First-principles data

compound  symmetry  case  method  result
Cu1 Sc1 Te2  C2/m  -  r2SCAN+rVV10  C46 -7.2 GPa
Hf2Rh3Al  P-3m1  -  r²SCAN  mean atoms-in-molecules (AIM) charge on Hf 1.67 e; mean atoms-in-molecules (AIM) charge on Rh -1.66 e; mean atoms-in-molecules (AIM) charge on Al 1.63 e
CaMgIn2  P4/mmm  -  r²SCAN  spectral width of the indefinite-permittivity range 0.00 eV; interband ε2 averaged over 800–2500 nm 36
La2NiPt3P4  P-4m2  -  r²SCAN  reflectance at 450 nm 42 %; reflectance at 550 nm 44 %; reflectance at 633 nm 44 %; reflectance at 650 nm 43 %
Mn3 Si2 V3  R32  -  r²SCAN  Vzz(V) 0.95 ×10²¹ V/m²; η of the EFG at V 0.76; V quadrupolar coupling magnitude 1.20 MHz; highest pure quadrupole resonance frequency of vanadium 0.241 MHz; Vzz(Mn) 1.37 ×10²¹ V/m²; η of the EFG at Mn 0.04
Rb3PrTm2Te6  C2/m  -  r2SCAN+rVV10  nearest-neighbour bond length d(Tm–Te) 3.07 Å; nearest-neighbour bond length d(Pr–Te) 3.19 Å; nearest-neighbour bond length d(Rb–Te) 3.55 Å
K2AgYbCl6  R-3m  -  r2SCAN+rVV10  Vzz(K) -0.057 ×10²¹ V/m²; η of the EFG at K 0.00; K quadrupolar coupling magnitude 0.084 MHz; highest pure quadrupole resonance frequency of potassium 0.042 MHz; Vzz(Ag) -0.56 ×10²¹ V/m²; η of the EFG at Ag 0.00
Ir3 O12 Sr5  P-62m  -  r²SCAN  Curie-Weiss temperature θCW -92 K
YIrAl11  C2/m  -  r²SCAN  reflectance at 450 nm 69 %; reflectance at 550 nm 72 %; reflectance at 633 nm 74 %; reflectance at 650 nm 74 %
Mo1 Na1 O8 Pu1 S1  I-4  -  r2SCAN+U  distance to the convex hull 0.0 meV atom⁻¹; density 5.66 g/cm^3
Cu1 Ga1 Mg2  P2_1/m  -  r²SCAN  spectral width of the indefinite-permittivity range 0.00 eV; interband ε2 averaged over 800–2500 nm 38
Sc2 Se4 Sn1  Cmcm  -  r²SCAN  Vzz(Sc) -1.22 ×10²¹ V/m²; η of the EFG at Sc 0.43; Sc quadrupolar coupling magnitude 6.51 MHz; highest pure quadrupole resonance frequency of scandium 1.37 MHz; Vzz(Sn) 21.3 ×10²¹ V/m²; η of the EFG at Sn 0.19
cubic elpasolite cesium sodium yttrium fluoride  -  -  r2SCAN + spin-orbit coupling  energy separation of the spin-split valence bands 0.00 meV; α (VB spin splitting) 0.00 eV Å; spin splitting of the conduction band 0.00 meV; CB spin-splitting coefficient α 0.00 eV Å
Ag2 K2 S4 U1  C2/m  -  r²SCAN  Vzz(K) -0.81 ×10²¹ V/m²; η of the EFG at K 0.63; K quadrupolar coupling magnitude 1.19 MHz; highest pure quadrupole resonance frequency of potassium 0.631 MHz; Vzz(Ag) 2.70 ×10²¹ V/m²; η of the EFG at Ag 0.44
LaHfAu2Ga2  P-6m2  -  r²SCAN  resistivity–mean free path product along the worst axis 32.7 ×10⁻¹⁶ Ω m²; transport spin polarisation -4 %
Al1 Cu1 Ir1 Sc1  F-43m  193Ir nuclear gamma resonance (NGR) spectrum  r²SCAN  isomer shift at Ir nuclei with respect to a metallic Ir absorber 1.34 mm/s; quadrupole splitting ΔEQ of Ir 0.00 mm/s